Simulation summary

With optB86b-vdW, we obtain for Sc3O4Br (P4/mmm) an electron band mass of 1.05 mₑ. With DFT (r2SCAN), we obtain for Pb4MgS3Se2 (I4mm) an electron band mass of 0.28 mₑ. With r²SCAN+D3(BJ), we obtain for Be2Cl3I (Cm) an electron band mass of 0.67 mₑ. With rVV10, we obtain for trigonal TiP<sub>2</sub>O<sub>6</sub>F<sub>2</sub> (#147) (remark: doubtful) an electron band mass of 2.42 mₑ. With DFT-PBEsol, we obtain for trigonal CsKAsH (#156) an electron band mass of 0.26 mₑ. With DFT (r2SCAN), we obtain for rhombohedral AgLiSn<sub>2</sub>Br<sub>6</sub> (#146) an electron band mass of 0.93 mₑ. With DFT (LDA), we obtain for tetragonal Cd<sub>2</sub>MgSTe<sub>2</sub> (#119) an electron band mass of 0.12 mₑ. With SCAN, we obtain for RbNaCdSnS4 (I-4) an electron band mass of 0.31 mₑ. With DFT (r2SCAN), we obtain for triclinic Mg<sub>4</sub>Al<sub>3</sub>GaAs<sub>4</sub>O<sub>4</sub> (#1) an electron band mass of 0.23 mₑ. With DFT (r2SCAN), we obtain for monoclinic Cu<sub>2</sub>Ga<sub>2</sub>Se<sub>3</sub>Te (#5) an electron band mass of 0.07 mₑ. Calculations on K2TaBiO6 (Fm-3m) with rev-vdW-DF2 yield an electron band mass of 0.26 mₑ. With TASK, we obtain for chalcopyrite CdSiSb<sub>2</sub> an electron band mass of 0.06 mₑ. Calculations on monoclinic AsSO<sub>3</sub>F (#11) with hybrid DFT (HSE06) yield an electron band mass of 0.82 mₑ. Calculations on monoclinic HfCl<sub>2</sub>IBr (#7) with r²SCAN+rVV10 (remark: doubtful) yield an electron band mass of 2.11 mₑ. With DFT-PBEsol, we obtain for monoclinic CuCdGaS<sub>3</sub> (#8) (remark: doubtful: the gap is so narrow that the bands may be inverted) an electron band mass of 0.08 mₑ. With DFT-PBEsol, we obtain for hexagonal NaCaAt<sub>3</sub> (#194) an electron band mass of 0.24 mₑ. Calculations on GaAlB2AsP3 (Pm) with HLE17 yield an electron band mass of 0.37 mₑ. Calculations on Cu₃Rb₂KAsP (R3m) with HISS yield an electron band mass of 0.47 mₑ. With r²SCAN+SOC, we obtain for monoclinic Th<sub>4</sub>N<sub>4</sub>Cl<sub>3</sub>F (#8) (remark: doubtful) an electron band mass of 1.11 mₑ. With r²SCAN+rVV10, we obtain for trigonal Sr<sub>3</sub>Ti<sub>2</sub>SnO<sub>9</sub> (#164) an electron band mass of 1.28 mₑ. Calculations on Li2TaBiO6 (R3) with DFT (LDA) yield an electron band mass of 0.74 mₑ. Calculations on monoclinic KAlSe<sub>2</sub> (#5) with WC yield an electron band mass of 0.30 mₑ. With DFT-PBEsol, we obtain for Hg2SiSeS3 (P1) an electron band mass of 0.17 mₑ. Calculations on tetragonal CsKTe (#129) with MVS yield an electron band mass of 0.31 mₑ.